First-principles data

Sr2Ga2Bi in Cmmm, +2% biaxial strain in the (001) plane | PBEsol | near-Fermi-level density of states (DOS, window half-width ≈ 0.2 eV) 0.623 states/eV per atom | strain energy E$_{s}$ 4.664 meV per atom | direction-averaged in-plane stress σ$_{ip}$ (positive for tension) 0.954 GPa